Calculated properties

Formula  Functional  Remark  log10 of the forward rate constant in s⁻¹ at 200 °C, per site at unit coverages  log10 of the forward rate constant in s⁻¹ at 300 °C, per site at unit coverages  log10 of the forward rate constant in s⁻¹ at 400 °C, per site at unit coverages
reaction ZrCp2Cl* + Al(CH3)3Cl* → Zr(CH3)Cp2Cl* + Al(CH3)2Cl* on Al-terminated D023-ZrAl3(110)  harmonic transition-state theory on optB88-vdW//rev-vdW-DF2  the same calculation in rev-vdW-DF2 missed its lab check on barriers; a lower minimum lies just before the saddle; only an estimate, as no saddle converged  0.3  2.4  3.9